First-principles data

## W2S3Se [P3m1], P substituting for S (site 2 of 3), 1 in 12
rev-vdW-DF2 results
theoretical largest energy gap near the Fermi level: 0.461 eV
theoretical HOMO-LUMO energy gap ΔEHL: 0.000 eV